Calculated properties

Crystal; Case; Method; Remark; Result
bare tetragonal SrTiO3(001), TiO2-ended; ordered monolayer of the thiol C12H26S (R-SH → RS* + H*, R = dodecyl, H* on a surface anion); r2SCAN+rVV10 on rev-vdW-DF2 geometries; "this kind of calculation missed its lab check; at one density or more, protons moved, so the layer isn't quite the equation's product"; most favorable packing density by energy per molecule (3.3 or 4.95) 4.95 molecules/nm²
adsorbate-free AlN(10-10); ordered monolayer of the thiol C6H6S (R-SH → RS* + H*, R = phenyl, H* on a surface anion); rev-vdW-DF2; this kind of calculation missed its lab check; grafting density giving the lowest per-molecule energy (of 2.59, 3.24 and 4.32) 2.59 molecules/nm²
adsorbate-free NiAl(110); ordered monolayer of the sulfonic acid C12H26O3S (R-SO3H → RSO3* + ½ H2, R = dodecyl); r2SCAN+rVV10 on rev-vdW-DF2 geometries; this kind of calculation missed its lab check; most favorable packing density by energy per molecule (3.46 or 4.33) 4.33 molecules/nm²
ZrO2(-111) (monoclinic, clean surface); ordered monolayer of the carboxylic acid C13H23F3O2 (R-COOH → RCOO* + H*, R = 12,12,12-trifluorododecyl, H* on a surface anion); r2SCAN+rVV10 on rev-vdW-DF2 geometries; this kind of calculation missed its lab check; most favorable packing density by energy per molecule (2.25 or 4.51) 2.25 molecules/nm²
bare Ru(0001) surface; ordered monolayer of the alcohol C10H5F17O (R-OH → RO* + ½ H2, R = 1H,1H,2H,2H-perfluorodecyl); BEEF-vdW on rev-vdW-DF2 geometries; this kind of calculation missed its lab check; grafting density giving the lowest per-molecule energy (of 2.27, 2.65 and 3.17) 2.65 molecules/nm²
wurtzite ZnO, clean (10-10) surface; ordered monolayer of the amine C10H6F17N (R-NH2 → RNH2*, R = 1H,1H,2H,2H-perfluorodecyl); BEEF-vdW on rev-vdW-DF2 geometries; this kind of calculation missed its lab check; grafting density giving the lowest per-molecule energy (of 1.99, 2.39 and 2.98) 2.98 molecules/nm²
bare Al(111) surface; ordered monolayer of the sulfonic acid C4H10O3S (R-SO3H → RSO3* + ½ H2, R = butyl); BEEF-vdW on rev-vdW-DF2 geometries; this kind of calculation missed its lab check; grafting density giving the lowest per-molecule energy (of 3.63, 4.15 and 4.84) 3.63 molecules/nm²
bare TiN(100); ordered monolayer of the carboxylic acid C7H5F9O2 (R-COOH → RCOO* + ½ H2, R = 1H,1H,2H,2H-perfluorohexyl); optB88-vdW on rev-vdW-DF2 geometries; this kind of calculation missed its lab check; grafting density giving the lowest per-molecule energy (of 2.8, 3.2 and 3.74) 3.74 molecules/nm²